We ran PBEsol on Cs2MnCl6 [Fm-3m, cubic] and found that its V/N is 28.7 Å³/atom.
We ran PBEsol on NbTaRuCo5 [Pmm2] (at 7.5 GPa) and found that its density of states within about 0.2 eV of the Fermi energy is 0.961 states/eV per atom.